Q: What does HSE06 give for Ir on Ga's site in beta-Ga2O3 [C2/m] (on the Ga site with 6 O neighbours at a mean 2.00 Å, net spin 1 μB at charge +1 and 0 μB at charge 0) (remark: such values missed their lab check)?
A: The Franck–Condon shift dFC in charge state +1, from the geometry of charge state 0 is 0.78 eV, the Huang–Rhys factor S for relaxation in charge state +1 from the geometry of charge state 0 is 13, the 1D effective phonon energy ħΩ, charge +1, +1/0 CCD is 52 meV, the Franck–Condon shift dFC in charge state 0, from the geometry of charge state +1 is 0.79 eV, the Huang–Rhys factor S for relaxation in charge state 0 from the geometry of charge state +1 is 13 and the 1D effective phonon energy ħΩ, charge 0, +1/0 CCD is 51 meV.

Q: What does r2SCAN give for an O atom (bonded to 3 In and 1 Ga at 1.89 to 2.48 Å) in amorphous indium gallium oxide with an atomic In:Ga ratio of 2:1 (pristine structure from quench run 6) (remark: such values missed their lab check; a learned potential made the glass)?
A: The oxygen-17 quadrupolar coupling C_Q is -3.35 MHz and the EFG tensor asymmetry is 0.53.

Task: estimate the r2SCAN result for an added tungsten atom in amorphous SiO2 of normal density made by bond switching (q = 0, cell-to-cell mean) (remark: the glass is a bond-switching model).
Answer: Bader charge on the tungsten (W) atom at the migration transition state 1.01 e, saddle-point net spin moment for migration 1 μ_B, closest-atom distance from W in the transition-state configuration for migration 1.81 Å and strain energy of the amorphous host at the migration saddle point 11.32 eV

Task: estimate the PBEsol on r2SCAN geometries result for the recoil ejection of S from the surface of initially bare Cu(111), then modified (added S: 13.7 per nm²) (kick along the outward normal to the S atom, which has 4 S-Cu bonds to the surface and is outermost, 0.66 nm² cell at 0 K) (remark: the same calculation in r2SCAN missed its lab check on differences between elements' cohesive energies).
Answer: ΔE for removal of neutral S to infinity (all atoms frozen) 7.06 eV

Task: estimate the rev-vdW-DF2 result for the band of the antisymmetric C-H stretch of CH3 bonded to C (6 modes per cell) at the reacting site after the step O-H* + Si(OEt)4 → O-Si(OEt)3* + EtOH on a-InGaZnO4 with 6.9 surface OH sites per nm² (slab model with a cell area of 1.2 nm²) (remark: such values missed their lab check in r2SCAN+rVV10; one small patch, and a learned potential made the glass; the product may have lower forms).
Answer: ω_harm (intensity-weighted mean) 3005 cm^-1

Q: What does r2SCAN give for Rh on Te's site in alpha-TeO2 [P41212]?
A: The nearest-neighbor Rh-O distance (charge state -5) is 2.07 Å and the displacement of Rh from the lattice site in charge state -5 is 0.80 Å.

Task: estimate the r2SCAN result for an In atom (bonded to 6 O; to 5 O without the defect; 3.83 Å from the defect) at an O vacancy (charge +2; the missing O was bonded to 3 In; nearest metals In at 2.7 Å, In at 2.7 Å, Ga at 2.8 Å, In at 2.9 Å and In at 3.2 Å) in amorphous indium gallium oxide with an atomic In:Ga ratio of 1:1 (remark: such values missed their lab check, which had only other elements; a learned potential made the glass).
Answer: ¹¹⁵In quadrupolar coupling constant C_Q 201 MHz and EFG tensor asymmetry 0.39

Q: What does r2SCAN ΔSCF on r2SCAN+rVV10 geometries give for a surface O atom (bonded to H and Hf, and to Hf of the adsorbate; 0.8 Å above the adsorbate-free surface's top heavy atom) beside the adsorbed product of the step O-H* + (O)2Hf(NEtMe)2* → (O)3Hf(NEtMe)* + HNEtMe (earlier: Hf(NEtMe)4 binds at O-H and loses NEtMe as HNEtMe, then the grafted group loses NEtMe as HNEtMe to another O-H) on HfO2(001) (monoclinic, hydroxylated, bridging OH at 7.6 nm⁻²) (areal coverage of 0.95 per square nanometer) (remark: its lab check passed, but had no case like this; the product may have lower forms)?
A: The binding energy Eb of the oxygen 1s level with respect to the vacuum level of the surface without adsorbates (calibrated to one measured line) is 537.04 eV, the O 1s core-level shift with respect to the substrate line is 1.74 eV, the initial-state term of ΔEB(O 1s) relative to the substrate line is 0.61 eV and the screening component of the substrate-referenced oxygen 1s binding-energy shift is 1.13 eV.

Task: estimate the rev-vdW-DF2 result for an ordered monolayer of the silanetriol C7H10O3Si (O-H* + R-Si(OH)3 → O-Si(OH)2R* + H2O, R = benzyl) on OH/NH-terminated β-Si3N4(0001) (6.0 and 6.0 nm⁻², respectively) (1-molecule cell, 2 molecules/nm²) (remark: not checked against measurements; the silanes aren't cross-linked; the uncoated surface has a lower, rebuilt form).
Answer: average reaction energy per adsorbate (uncoated surface and gas as reference, negative = favourable) -0.92 eV and energy change per unit area on reaction of the gas with the uncoated surface (negative if energy is released) -1.8 eV/nm²

Task: estimate the RPBE//rev-vdW-DF2 result for AlCl3(ad) → AlCl2(ad) + Cl(ad) on Al/Co-terminated CoAl(110) precovered with CH2CHCH2 at 3.3 × 10¹⁴ cm⁻² (periodic surface cell of 0.91 square nanometres) (remark: the barrier may be too high, as the path starts above the reactants' lowest state; the saddle has no imaginary mode on a rigid slab; the layer rearranges into a higher form than its reference, and a lower one may exist).
Answer: forward barrier Ea,fwd, referenced to the adsorbed reactant 0.69 eV and transition-state energy referenced to the vapor-phase reactant 0.04 eV

Q: What does TASK on r2SCAN geometries give for O-substituted 4H-SiC (P63mc, 6.25% of Si atoms replaced, dopant density 3.0×10²¹ cm⁻³) (r2SCAN cell dimensions of the dopant-free crystal, periodic neutral dopants, k site 4-fold coordinated by C, local point group m, spin-orbit effects excluded) (remark: not checked against measurements; the structure may be peculiar to so small a cell; another form is close in energy, and other methods may prefer it; one dopant per cell can't show mixed charge states)?
A: The host-band free-carrier count per dopant is 0.00.

Q: What does ωB97M-V/SMD//B3LYP-D4 give for the reaction of the HF2⁻ anion with InF2(H2O)–NHIn(OH)2(H2O) (model compound for InN) that cleaves the In–N linkage in water (pathway with the entering group first bound to the metal, at 1 M etchant with 3 more explicit waters) (remark: this method missed its lab check; the change with temperature is unreliable; the metal has fewer neighbors than in many solids, so may react far more easily than its film; the metal may hold too few waters; ωB97M-V's barriers on metals are below measured ones; forms with a further bridge, which can be much lower, were left out)?
A: The Gibbs free energy of activation ΔG‡ at 80 °C for the greatest climb from the reactants or any previously reached minimum (whether or not on the path) is 75.8 kJ/mol and the common logarithm of the transition-state theory (TST) rate per bond per second in 1 molar etchant at 80 °C is 1.7.

Task: estimate the rev-vdW-DF2 result for a single B atom adsorbed on a suspended 2H-MoTe2 monolayer (remark: the same atoms are lower as another defect; not checked against measurements).
Answer: formation energy of the neutral defect relative to α-B 3.43 eV

Task: estimate the HSE06 result for the Au_C defect in cubic diamond (C) (charge +1, spin 1, about C3v symmetry, nucleus: C with 4 C at 1.49 to 1.57 Å, 2.6 Å from the atom with the most spin, mean of 6 alike).
Answer: ¹³C hyperfine A-tensor eigenvalue closest to zero -4.22 MHz, principal ¹³C hyperfine coupling constant of intermediate magnitude -5.97 MHz, largest-magnitude principal value of the ¹³C hyperfine tensor -7.28 MHz and core-polarization correction to the ¹³C Fermi-contact hyperfine coupling 0.38 MHz

Q: What does r2SCAN+rVV10 give for a shorted capacitor of polar (Pca21) HfO2 (111) between Ru(0001) electrodes (6 cation planes thick, hcp Ru strained to fit the film, abrupt single-domain model, polarization counted from cubic fluorite, with 1/2 F added for each outermost cation at its top interface, polarized away from the top interface, planes counted from the interface that the polarization points away from) (remark: not checked against measurements)?
A: The layer-resolved density of states at EF for cation layer 1 is 0.019 per eV per cation, the layer-resolved density of states at EF for cation layer 2 is 0.0011 per eV per cation, the layer-resolved density of states at EF for cation layer 3 is 8.4e-05 per eV per cation, the layer-resolved density of states at EF for cation layer 4 is 0.00029 per eV per cation, the layer-resolved density of states at EF for cation layer 5 is 0.0055 per eV per cation and the layer-resolved density of states at EF for cation layer 6 is 0.12 per eV per cation.

Task: estimate the PBEsol result for the band of the bend of OH bonded to Hf and two La (the highest in wavenumber of 4 such; one mode per cell) at the reacting site after the step O-HfCl3* + H2O → O-HfCl2(OH)* + HCl (earlier: HfCl4 binds at O-H and loses Cl as HCl) on hexagonal La2O3(0001) hydroxylated to 10.0 OH groups per nm² (slab model with a cell area of 1.2 nm²) (remark: not checked against measurements; one of several forms of this termination; the product may have lower forms; rough, from few k-points).
Answer: in-plane IR intensity per cell (x + y) 220 km/mol

Task: estimate the LAK on r2SCAN geometries result for a Zn atom (bonded to 4 O; 2.29 Å from the defect) at interstitial H (charge +1; as a hydroxyl; nearest metals Zn at 2.3 Å, Zn at 2.3 Å, Zn at 2.4 Å, Zn at 2.6 Å and Zn at 2.9 Å) in amorphous gallium zinc oxide with an atomic Ga:Zn ratio of 1:5 (remark: such values missed their lab check; a learned potential made the glass).
Answer: ⁶⁷Zn quadrupolar coupling constant C_Q -15.9 MHz

Task: estimate the LAK on r2SCAN geometries result for an O atom (bonded to 2 Ga and 1 Zn; 3.22 Å from the defect) at interstitial H (charge +1; as a hydroxyl; nearest metals Ga at 2.3 Å, Ga at 2.8 Å, Ga at 2.9 Å, Zn at 2.9 Å and Ga at 3.1 Å) in amorphous gallium zinc oxide with an atomic Ga:Zn ratio of 5:1 (remark: such values missed their lab check; a learned potential made the glass).
Answer: oxygen-17 quadrupolar coupling C_Q 5.71 MHz

Task: estimate the HSE06 result for C on N's site next to C on N's site in wurtzite AlN [P63mc] (charge +1, spin 1/2, about Cs symmetry, nucleus: C with 1 C at 1.61 Å and 4 Al at 1.87 to 2.30 Å, part of the defect and with the most spin, mean of 2 alike) (remark: this charge is never the stable one).
Answer: ¹³C Fermi contact term a 15.6 MHz, dipolar ¹³C hyperfine coupling constant T (A∥ = a_iso + 2T) 30.9 MHz, ∫(ρ↑ − ρ↓) dV over the atom's Voronoi cell 0.319 electrons, spin-up minus spin-down s occupation in the atom's PAW sphere 0.007 electrons and net p-electron spin within the atom's projector augmented-wave sphere 0.165 electrons

Task: estimate the PBE0-D3(BJ)/SMD//B3LYP-D4 result for hydrolytic cleavage of the tantalum–oxygen bond of the Ta2O5 model compound TaO(OH)2-OTaO(OH)2 facilitated by aqueous NH3 (1 M etchant, +3 explicit H2O, hydrolytic cleavage) (remark: this method missed its lab check; rough, as its top isn't a saddle; the metal has fewer neighbors than in many solids, so may react far more easily than its film; the metal may hold too few waters; ωB97M-V's barriers on metals are below measured ones; forms with a further bridge, which can be much lower, were left out).
Answer: Gibbs free energy of activation ΔG‡ at 25 °C for the greatest climb from the reactants or any previously reached minimum 59.4 kJ/mol and common logarithm of the transition-state theory (TST) rate per bond per second in 1 molar etchant at 25 °C 2.4

Task: estimate the ωB97M-V//r2SCAN+rVV10 result for EtOH adsorbed on fluorinated wurtzite ZnO(0001), with 5.6 bridging F per nm² (molecular adsorption, coverage 0.92 nm⁻²) (remark: not checked against measurements; the slab has an unscreened polarization field; a bond of the surface opens).
Answer: adsorption energy, defined as E(adsorbate/surface) − E(surface) − E(free adsorbate) -1.31 eV

Task: estimate the harmonic transition-state theory on optB88-vdW//rev-vdW-DF2 result for the reaction Al(N(CH3)2)2* → Al(N(CH3)2)* + N(CH3)2* on Al/Cu-terminated θ-CuAl2(101) (remark: the same calculation in rev-vdW-DF2 missed its lab check on barriers; the surface itself rearranges).
Answer: log10 of the rate constant of the forward reaction in s⁻¹ at 200 °C 9.4, log10 of the rate constant of the forward reaction in s⁻¹ at 300 °C 10.1, log10 of the rate constant of the forward reaction in s⁻¹ at 400 °C 10.6 and lg(k_rev/s⁻¹) at 300 °C, site-normalised, unit coverages 9.1

Q: What does ωB97M-V//ωB97X-D3(BJ) give for the gas-phase dissociation SbH2(OtBu)⁻ → SbH2⁻ + OtBu (remark: not checked against measurements)?
A: The energy of dissociation at 0 K is 1.47 eV.

Q: What does LAK on r2SCAN geometries give for an In atom (with a share of the trapped electrons; neighbours O at 2.17, 2.22, 2.22, 2.25 and 2.64 Å; nearest metal In at 2.83 Å; 5.46 Å from the defect) at interstitial H (charge -1; as a hydroxyl; nearest metals Zn at 2.4 Å, In at 2.6 Å, In at 2.7 Å, Zn at 2.8 Å and In at 2.9 Å) in amorphous indium zinc oxide with an atomic In:Zn ratio of 2:1 (remark: such values missed their lab check, which had only other elements; a learned potential made the glass; it may ionize in a larger cell; metals trap two of the electrons, and in HSE06 such forms are almost never as stable as charge +1; includes a lasting rearrangement of the glass)?
A: The ¹¹⁵In quadrupolar coupling constant C_Q is 204 MHz and the EFG tensor asymmetry is 0.89.